DFT results

formula & system & functional & remark & molecular E_ads, negative for exothermic adsorption [eV] \\
\hline
amorphous HfO2 with 6.7 OH per nm² & GaCl3 adsorbed on a full inhibitor layer of aniline (bound by aniline + OH* → C6H6N* + H2O; 4.2 per nm²), less one molecule per cell,, 1.19 nm² cell & rev-vdW-DF2//r2SCAN+rVV10 & not checked against measurements; one patch of a glass that a learned potential made & -1.00 \\